Simulation summary

| Formula | Space group | Functional | Mean atomic volume [Å³/atom] |
|---|---|---|---|
| MnV<sub>2</sub>O<sub>5</sub> (manganese vanadium oxide) | Cmcm, no. 63 | HSE06 hybrid DFT | 11.3 |
| AgAl<sub>5</sub>S<sub>8</sub> (silver aluminum sulfide) | F-43m, no. 216 | r2SCAN meta-GGA | 18.5 |